First-principles data

an isolated Mg⁰–Zn⁰ atom pair (lowest electronic state found, relative to the separate atoms) was studied in scalar-relativistic r²SCAN (remark: not checked against measurements), where its interaction energy at a separation of 3 Å equals -0.069 eV. an isolated Be⁰–Cd⁰ atom pair (lowest electronic state found, relative to the separate atoms) was studied in scalar-relativistic CCSD(T) (remark: not checked against measurements), where its interaction energy at a separation of 0.125 Å equals 8806.4 eV, its interaction energy at a separation of 0.15 Å equals 6400.1 eV, its interaction energy at a separation of 0.2 Å equals 3797.1 eV, its interaction energy at a separation of 0.25 Å equals 2433.9 eV, its interaction energy at a separation of 0.3 Å equals 1609.6 eV and its interaction energy at a separation of 0.35 Å equals 1098.7 eV. Within scalar-relativistic LDA, an isolated S⁰–Co⁰ atom pair (lowest electronic state found, relative to the separate atoms) (remark: not checked against measurements) is found to have an interaction energy at a separation of 0.2 Å of 8225.8 eV, an interaction energy at a separation of 0.25 Å of 5171.9 eV, an interaction energy at a separation of 0.3 Å of 3377.7 eV, an interaction energy at a separation of 0.35 Å of 2281.2 eV, an interaction energy at a separation of 0.4 Å of 1581.3 eV and an interaction energy at a separation of 0.45 Å of 1127.4 eV. Within scalar-relativistic PBE0, an isolated Ar⁰–Ru⁰ atom pair (lowest electronic state found, relative to the separate atoms) (remark: not checked against measurements) is found to have an interaction energy at a separation of 1.2 Å of 47.90 eV, an interaction energy at a separation of 1.3 Å of 31.82 eV, an interaction energy at a separation of 1.4 Å of 21.34 eV, an interaction energy at a separation of 1.5 Å of 14.38 eV, an interaction energy at a separation of 1.6 Å of 9.550 eV and an interaction energy at a separation of 1.8 Å of 4.209 eV. Within scalar-relativistic r²SCAN, an isolated pair of neutral Ne and Na atoms (lowest electronic state found, relative to the separate atoms) (remark: not checked against measurements) is found to have an interaction energy at a separation of 1.4 Å of 5.002 eV, an interaction energy at a separation of 1.5 Å of 3.112 eV, an interaction energy at a separation of 1.6 Å of 1.955 eV, an interaction energy at a separation of 1.8 Å of 0.811 eV, an interaction energy at a separation of 2 Å of 0.375 eV and an interaction energy at a separation of 2.2 Å of 0.202 eV. an isolated La⁰–Lu⁰ atom pair (lowest electronic state found, relative to the separate atoms) was studied in scalar-relativistic r²SCAN (remark: not checked against measurements; r2SCAN's free La atom has a configuration that isn't the lowest in CCSD(T)), where its interaction energy at a separation of 1.1 Å equals 186.6 eV, its interaction energy at a separation of 1.2 Å equals 121.7 eV, its interaction energy at a separation of 1.3 Å equals 79.81 eV, its interaction energy at a separation of 1.4 Å equals 52.26 eV, its interaction energy at a separation of 1.5 Å equals 34.22 eV and its interaction energy at a separation of 1.6 Å equals 22.34 eV. Within scalar-relativistic Hartree-Fock, an isolated pair of neutral Cd and Ba atoms (lowest electronic state found, relative to the separate atoms) (remark: not checked against measurements) is found to have an interaction energy at a separation of 1.4 Å of 60.89 eV, an interaction energy at a separation of 1.5 Å of 43.09 eV, an interaction energy at a separation of 1.6 Å of 31.01 eV, an interaction energy at a separation of 1.8 Å of 16.82 eV, an interaction energy at a separation of 2 Å of 9.662 eV and an interaction energy at a separation of 2.2 Å of 5.858 eV. an isolated pair of neutral Ca and Ru atoms (lowest electronic state found, relative to the separate atoms) was studied in scalar-relativistic MP2 (remark: not checked against measurements), where its interaction energy at a separation of 1.3 Å equals 22.61 eV. Within scalar-relativistic ωB97M-V, an isolated pair of neutral Tc and Tl atoms (lowest electronic state found, relative to the separate atoms) (remark: not checked against measurements; lacks spin-orbit coupling, which matters here) is found to have an interaction energy at a separation of 1.1 Å of 183.5 eV, an interaction energy at a separation of 1.2 Å of 120.8 eV, an interaction energy at a separation of 1.3 Å of 80.39 eV, an interaction energy at a separation of 1.4 Å of 53.79 eV, an interaction energy at a separation of 1.5 Å of 36.15 eV and an interaction energy at a separation of 1.6 Å of 24.18 eV. an isolated pair of neutral H and I atoms (lowest electronic state found, relative to the separate atoms) was studied in scalar-relativistic r²SCAN (remark: not checked against measurements), where its interaction energy at a separation of 0.6 Å equals 75.18 eV, its interaction energy at a separation of 0.7 Å equals 45.54 eV, its interaction energy at a separation of 0.8 Å equals 27.08 eV, its interaction energy at a separation of 0.9 Å equals 15.27 eV, its interaction energy at a separation of 1 Å equals 7.706 eV and its interaction energy at a separation of 1.1 Å equals 2.923 eV. an isolated Zn⁰–Ga⁰ atom pair (lowest electronic state found, relative to the separate atoms) was studied in scalar-relativistic PBE0 (remark: not checked against measurements), where its interaction energy at a separation of 1.2 Å equals 39.35 eV, its interaction energy at a separation of 1.3 Å equals 25.41 eV, its interaction energy at a separation of 1.4 Å equals 16.72 eV, its interaction energy at a separation of 1.5 Å equals 11.03 eV, its interaction energy at a separation of 1.6 Å equals 7.196 eV and its interaction energy at a separation of 1.8 Å equals 2.913 eV. Within scalar-relativistic r²SCAN, an isolated As⁰–In⁰ atom pair (lowest electronic state found, relative to the separate atoms) (remark: not checked against measurements) is found to have an interaction energy at a separation of 0.3 Å of 9807.8 eV, an interaction energy at a separation of 0.35 Å of 6604.2 eV, an interaction energy at a separation of 0.4 Å of 4667.5 eV, an interaction energy at a separation of 0.45 Å of 3307.4 eV, an interaction energy at a separation of 0.5 Å of 2359.8 eV and an interaction energy at a separation of 0.6 Å of 1302.4 eV. Within scalar-relativistic MP2, an isolated Ne⁰–Nb⁰ atom pair (lowest electronic state found, relative to the separate atoms) (remark: not checked against measurements) is found to have an interaction energy at a separation of 0.7 Å of 268.0 eV, an interaction energy at a separation of 0.8 Å of 160.3 eV, an interaction energy at a separation of 0.9 Å of 101.4 eV, an interaction energy at a separation of 1 Å of 66.69 eV, an interaction energy at a separation of 1.1 Å of 44.47 eV and an interaction energy at a separation of 1.2 Å of 29.84 eV. an isolated Fe⁰–Pd⁰ atom pair (lowest electronic state found, relative to the separate atoms) was studied in scalar-relativistic r²SCAN (remark: not checked against measurements), where its interaction energy at a separation of 1.3 Å equals 27.18 eV, its interaction energy at a separation of 1.4 Å equals 16.02 eV, its interaction energy at a separation of 1.5 Å equals 8.873 eV, its interaction energy at a separation of 1.6 Å equals 4.252 eV, its interaction energy at a separation of 1.8 Å equals -0.549 eV and its interaction energy at a separation of 2 Å equals -2.241 eV. an isolated O⁰–Ga⁰ atom pair (lowest electronic state found, relative to the separate atoms) was studied in scalar-relativistic LDA (remark: not checked against measurements), where its interaction energy at a separation of 1.5 Å equals -5.040 eV. Within scalar-relativistic MP2, an isolated Tc⁰–Sn⁰ atom pair (lowest electronic state found, relative to the separate atoms) (remark: not checked against measurements) is found to have an interaction energy at a separation of 1.8 Å of 6.461 eV, an interaction energy at a separation of 2.2 Å of -0.752 eV and an interaction energy at a separation of 2.4 Å of -1.521 eV.